r2SCAN meta-GGA gives Cs2GdO4Tl [P2_1] a theoretical density of 6.24 g/cc, an energy relative to the most stable decomposition products of 64 meV per atom and a cohesive energy (E_coh) of 4.25 eV per atom.

r2SCAN meta-GGA predicts that YMn2B2 [I4/mmm] has a theoretical density of 5.88 g/cc, a cohesive energy (E_coh) of 4.98 eV per atom and a DOS(EF) of 0.418 per eV per atom.

r2SCAN meta-GGA gives IrSiV2 [Ama2] a theoretical density of 10.27 g/cc, an energy relative to the most stable decomposition products of 129 meV per atom, a cohesive energy (E_coh) of 5.86 eV per atom and a DOS(EF) of 0.62 per eV per atom.

r2SCAN meta-GGA predicts that Ag7FeO2 [R-3m] has a theoretical density of 9.13 g/cc, an energy relative to the most stable decomposition products of 19 meV per atom, a cohesive energy (E_coh) of 3.47 eV per atom and a DOS(EF) of 0.26 per eV per atom.